Task: estimate the PBEsol result for Li4RaSb2 in R-3m (remark: doubtful).
Answer: mean high-frequency relative permittivity 10.07 and static refractive index n(0) averaged over directions 3.174

Q: What does PBEsol give for LiAg2NbSe4 in P-42m?
A: The mean high-frequency relative permittivity is 5.114 and the static refractive index n(0) averaged over directions is 2.261.

Q: What does LDA give for CsSrIrH6 in F-43m (on the lattice of CsBaIrH6)?
A: The mean high-frequency relative permittivity is 3.595, the static refractive index n(0) averaged over directions is 1.896 and the linear birefringence (e-ray index minus o-ray index) is 0.000.

Q: What does PBEsol give for TlInPbBr2I2 in Cm?
A: The mean high-frequency relative permittivity is 6.698 and the static refractive index n(0) averaged over directions is 2.588.

Q: What does r²SCAN give for H8PNF2 in F-43m?
A: The mean high-frequency relative permittivity is 2.698, the static refractive index n(0) averaged over directions is 1.643 and the linear birefringence (e-ray index minus o-ray index) is 0.000.

Task: estimate the LDA result for Sr2CdH6 in Fm-3m (remark: doubtful).
Answer: mean high-frequency relative permittivity 6.700 and static refractive index n(0) averaged over directions 2.588

Q: What does PBEsol+U give for ZnTe in F-43m?
A: The mean high-frequency relative permittivity is 8.695, the static refractive index n(0) averaged over directions is 2.949 and the linear birefringence (e-ray index minus o-ray index) is 0.000.
When ZnTe (F-43m) is measured, the electronic permittivity is 7.3 (cubic, 300 K) and the refractive index is 2.72 (zincblende, at 2870 nm).

Task: estimate the PBEsol result for K2HgSe2 in I4/mmm.
Answer: mean high-frequency relative permittivity 3.708 and static refractive index n(0) averaged over directions 1.925